Computed values

hexagonal LiO [P6₃/mmc], Br on the Li site (Br_Li) (site 2 of 2), substitution level 1/16 | DFT-HSE06 (remark: doubtful: it includes the strain energy of another functional's geometry) | substitution energy: 6.17 eV
Y₂Cu₄AlGe₃ [C222], Sb on the Ge site (Sb_Ge) (5-fold site), substitution level 1/9 | DFT-PBEsol | substitution energy: 0.31 eV
HfTiZn₂ [P4/mmm], Nb on the Ti site (Nb_Ti), substitution level 1/8 | DFT-HSE06 (remark: doubtful: it includes the strain energy of another functional's geometry) | substitution energy: 0.55 eV
6R-TaS₂, Sb on the S site (Sb_S) (site 1 of 4), substitution level 1/16 | vdW-DF2 (remark: doubtful: it includes the strain energy of another functional's geometry) | substitution energy: 2.76 eV
TiWCr2N2 [P4mm], S substituting for N (next to 1 Cr, 1 Ti and 4 W), 1 in 8 | optB88-vdW (remark: doubtful: it includes the strain energy of another functional's geometry) | substitution energy: 3.80 eV
Cu₇Sn [Fm3̄m], Bi on the Sn site (Bi_Sn), substitution level 1/4 | DFT-r2SCAN (remark: doubtful) | substitution energy: 1.39 eV
RuFeAl₂ [Fm3̄m], Ge on the Al site (Ge_Al), substitution level 1/16 | MS-B86bl (remark: doubtful: it includes the strain energy of another functional's geometry) | substitution energy: -1.19 eV
Ca₂CoNiN₂ [Pmmm], Os on the Co site (Os_Co), substitution level 1/4 | SevenNet-l3i5 (machine-learned potential) | substitution energy: 0.70 eV
YPdZnGe₂ [I4̄m2], Li on the Pd site (Li_Pd), substitution level 1/5 | DFT-PBEsol | substitution energy: 0.71 eV
InTe [Fm-3m], Pb substituting for In, 1 in 16 | MACE-MPA-0 (machine-learned potential) | substitution energy: -0.10 eV
CuBC₄N₄ [P4̄3m], Nb on the Cu site (Nb_Cu), substitution level 1/4 | DFT-PBEsol (remark: doubtful: two programs disagree under PBEsol) | substitution energy: 1.22 eV
WMo₅Co₇ [R3m], Ta on the W site (Ta_W), substitution level 1/4 | SOGGA11 (remark: doubtful: it includes the strain energy of another functional's geometry) | substitution energy: -0.74 eV
CsLiMgS₂ [C2/m], Br on the S site (Br_S) (5-fold site), substitution level 1/12 | PBEsol+D3(BJ) (remark: doubtful: it includes the strain energy of another functional's geometry) | substitution energy: 1.64 eV
ZrO2 [P42/nmc], Te substituting for Zr, 1 in 8 | vdW-DF3-opt2 (remark: doubtful: it includes the strain energy of another functional's geometry) | substitution energy: 8.52 eV
Au₅Cu [P6̄2m], Li on the Au site (Li_Au) (next to 9 Au and 3 Cu), substitution level 1/30 | MACE-MPA-0 (machine-learned potential) | substitution energy: -1.17 eV
Y₂RuFeSi₂ [P4̄m2], Ga on the Si site (Ga_Si), substitution level 1/8 | TM (remark: doubtful: it includes the strain energy of another functional's geometry) | substitution energy: 1.10 eV
CuAl2-type Ta2Ni [I4/mcm], Li substituting for Ni, 1 in 8 | DFT-PBEsol | substitution energy: 2.53 eV
TiTa₄NbC₆ [Pmm2], Mn on the Nb site (Mn_Nb), substitution level 1/4 | DFT-r2SCAN | substitution energy: 2.11 eV
MgZnGa₆ [P4/mmm], Al on the Ga site (Al_Ga) (next to 8 Ga, 2 Mg and 2 Zn), substitution level 1/24 | PET-OMAD-S (machine-learned potential) | substitution energy: 0.02 eV
ZrNi3Ge2 [P63/mmc], Ti substituting for Zr, 1 in 6 | OFR2 (remark: doubtful: it includes the strain energy of another functional's geometry) | substitution energy: 0.93 eV
chalcopyrite AgAlS₂ [I4̄2d], vanadium on the Al site, substitution level 1/8 | DFT-r2SCAN | substitution energy: 0.87 eV
Rh₃BSn [I4/mcm], Sb on the Sn site (Sb_Sn), substitution level 1/6 | DFT-r2SCAN | substitution energy: 0.37 eV
CdZn3S2Te2 [P-4m2], Cl substituting for S, 1 in 8 | DFT-PBEsol | substitution energy: 1.12 eV
Ruddlesden-Popper Ba₂ZrO₄, Rb on the Ba site (Rb_Ba), substitution level 1/10 | DFT-PBEsol | substitution energy: 4.14 eV
Mg₅Zn₃ [P6₃/mcm], Sn on the Mg site (Sn_Mg) (8-fold site), substitution level 1/20 | DFT-PBEsol | substitution energy: 0.12 eV
LiBaPO4 [Cc], As substituting for P, 1 in 6 | DFT-r2SCAN (remark: doubtful: two programs disagree under PBEsol) | substitution energy: 4.28 eV
CaTa4O11 [P6322], V substituting for Ta (site 2 of 2), 1 in 8 | DFT-HSE06 | substitution energy: 2.86 eV
CaY₂ZrAs₄ [P2/m], Na on the Ca site (Na_Ca), substitution level 1/4 | DFT-r2SCAN | substitution energy: 2.56 eV
Ca₂YAu₂AgIn₃ [Cm], Cd on the Ca site (Cd_Ca), substitution level 1/6 | DFT-PBEsol | substitution energy: 1.45 eV
Ca₂Zn₃Ga₄Si [C222], Cd on the Ga site (Cd_Ga) (site 3 of 3), substitution level 1/12 | DFT-PBEsol | substitution energy: 0.50 eV
W4MoS10 [R3m], P substituting for S (site 5 of 10), 1 in 30 | HSE06+D3(BJ) | substitution energy: 2.00 eV
NbIr3 [Pm-3m], Mg substituting for Ir, 1 in 24 | DFT-HSE06 (remark: doubtful: it includes the strain energy of another functional's geometry) | substitution energy: 1.47 eV